DFT results

Compound & Symmetry & Method & Result \\
\hline
ZrNb2C & Cmmm & r²SCAN & heat of formation -0.4 eV per atom \\
MgAl2S4 & Pnma & r²SCAN & κL along the highest-κ direction at room temperature (r2SCAN, BTE) 7.30 W/(m K) \\